Calculated properties

When Co (Fm-3m) is measured, the saturation moment per atom is 1.7 μB (close-packed cubic). Calculations on fcc Co with PBEsol+SOC yield a total magnetic moment per atom of 1.63 μ_B/atom.
Calculations on Rb2CuCrCl6 (P-3m1) (spins 120° spiral) with PBEsol yield a total magnetic moment per atom of 0.00 μ_B/atom.